Simulation summary

compound	space group	system	functional	remark	result	experiment
TiWCo4	R-3m	-	MACE-MPA-0 (machine-learned potential)	-	elastic constant C44 80.63 GPa; Poisson's ratio (Hill average) 0.313; longitudinal speed of sound in a polycrystal 5.421 km/s; transverse speed of sound in a polycrystal 2.828 km/s; elastic Debye temperature 408.3 K	-
ordered Hg0.5Zn0.5Se	P3m1	P3m1 order with 38% unlike pairs	Stillinger-Weber (force field)	-	elastic constant C44 17.84 GPa; highest zone-centre vibration of the computed cell 320.9 cm⁻¹; energy relative to the P3m1 order with 25% unlike pairs 0.002 meV/atom	-
TiCoAgAl	P4mm	-	MACE-MPA-0 (machine-learned potential)	-	elastic constant C44 68.32 GPa; Poisson's ratio (Hill average) 0.312; longitudinal speed of sound in a polycrystal 5.328 km/s; transverse speed of sound in a polycrystal 2.787 km/s; elastic Debye temperature 379.6 K	-
PbTa4C4Sn	P3m1	-	MACE-MPA-0 (machine-learned potential)	-	elastic constant C44 18.32 GPa; Poisson's ratio (Hill average) 0.410; longitudinal speed of sound in a polycrystal 3.716 km/s; transverse speed of sound in a polycrystal 1.452 km/s; elastic Debye temperature 191.7 K	-
tungsten triselenide	P6/mmm	-	PET-OMAD-S (machine-learned potential)	-	elastic constant C44 9.89 GPa; Poisson's ratio (Hill average) 0.310; longitudinal speed of sound in a polycrystal 4.236 km/s; transverse speed of sound in a polycrystal 2.222 km/s; elastic Debye temperature 234.4 K	-
ordered Cd0.5Zn0.5S0.5Se0.5	P3m1	-	CHGNet 0.3.0+D3(BJ) (machine-learned potential)	-	elastic constant C44 9.10 GPa; Poisson's ratio (Hill average) 0.391; longitudinal speed of sound in a polycrystal 3.953 km/s; transverse speed of sound in a polycrystal 1.674 km/s; elastic Debye temperature 195.7 K	-
Co3IrSi4	R3	-	MACE-MPA-0 (machine-learned potential)	-	elastic constant C44 116.5 GPa; Poisson's ratio (Hill average) 0.301; longitudinal speed of sound in a polycrystal 6.821 km/s; transverse speed of sound in a polycrystal 3.639 km/s; elastic Debye temperature 536.7 K	-
TaWMoP3	P3m1	-	PET-OMat-S (machine-learned potential)	-	elastic constant C44 181.1 GPa; Poisson's ratio (Hill average) 0.235; longitudinal speed of sound in a polycrystal 6.215 km/s; transverse speed of sound in a polycrystal 3.659 km/s; elastic Debye temperature 489.7 K	-
wurtzite mercuric sulfide	P6_3mc	-	PBEsol	doubtful	elastic constant C44 11.03 GPa; Poisson's ratio (Hill average) 0.401; longitudinal speed of sound in a polycrystal 3.207 km/s; transverse speed of sound in a polycrystal 1.302 km/s; elastic Debye temperature 148.2 K	HgS (cinnabar, P3121): longitudinal speed of sound = 2.4 km/s, transverse speed of sound = 1.27 km/s; HgS (phase not stated): Debye temperature = 152 K (calorimetric, extrapolated to 0 K)
ordered CuS0.5Se0.5	P3m1	-	PET-MAD-S 1.6 (machine-learned potential)	-	elastic constant C44 18.43 GPa	-
TaNiAl2	I4/mmm	-	PET-OMat-S (machine-learned potential)	-	elastic constant C44 33.09 GPa; Poisson's ratio (Hill average) 0.407; longitudinal speed of sound in a polycrystal 4.627 km/s; transverse speed of sound in a polycrystal 1.829 km/s; elastic Debye temperature 251.1 K	-
InGa5As3Sb3	P3m1	-	PET-OMat-S+D3(BJ) (machine-learned potential)	-	elastic constant C44 24.88 GPa	-
lithium bismuthate	R-3c	-	SevenNet-0 (machine-learned potential)	-	elastic constant C44 59.05 GPa; Poisson's ratio (Hill average) 0.278; longitudinal speed of sound in a polycrystal 4.915 km/s; transverse speed of sound in a polycrystal 2.727 km/s; elastic Debye temperature 387.8 K	-
YScInN3	P3m1	-	PET-OMat-S (machine-learned potential)	-	elastic constant C44 75.56 GPa	-
GaAl2NAs2	P3m1	-	PET-OMAD-S (machine-learned potential)	-	elastic constant C44 34.85 GPa	-
Sn3P4	P6_3/m	-	PET-MAD-S 1.6 (machine-learned potential)	-	elastic constant C44 16.09 GPa; Poisson's ratio (Hill average) 0.330; longitudinal speed of sound in a polycrystal 4.327 km/s; transverse speed of sound in a polycrystal 2.178 km/s; elastic Debye temperature 234.9 K	-